DFT results

Formula & Space group & System & Method & Result \\
\hline
trigonal GaSiAsSe & P3m1 & - & r2SCAN+rVV10 & layer thickness between outermost nuclei 4.61 Å; layer strain when freed -0.2 %; layer spacing in the crystal 7.94 Å; shortest contact between layers 3.97 Å \\
orthorhombic BaPdS$_2$ & Cmcm & substitutional K on the Ba site, in the growth that favours it most & r2SCAN+rVV10 with HSE06 band edges & formation energy with Fermi level in mid gap 0.38 eV \\